Calculated properties

MgCN2 in R-3m, No. 166, -1.5% biaxial strain parallel to (11-20) by LDA → calculated Eg (direct) 4.407 eV
C10H4F2O2Te in Pnma, No. 62 by r²SCAN+D3(BJ) → calculated bandgap energy 2.9 eV
LiCd2GaTe4 in I-42m, No. 121 by DD-r²SCANH → calculated bandgap energy 2.4 eV
WMoC in Pca21, +0.8% uniaxial strain along [001] by r2SCAN → N(E) within ~0.4 eV of EF 0.502 states/eV per atom, total energy per atom referenced to zero strain 0.949 meV/atom, uniaxial normal stress (compression negative) 3.134 GPa
Sc2MnTeO8 in Cmmm, No. 65, opposite spins on successive (010) layers by r2SCAN → net magnetization 0.0 μB per atom
Sr2RuBiO6 in Fm-3m by MACE-MPA-0 (machine-learned potential) → volume 15 A^3/atom
BeMg3S2Se2 in R3m, No. 160, -0.75% biaxial strain parallel to (10-10) by rSCAN → directionally averaged hole effective mass (harmonic mean) 0.667 m_0
Ga3Al2P4As in R3m by PBEsol → volume 21 A^3/atom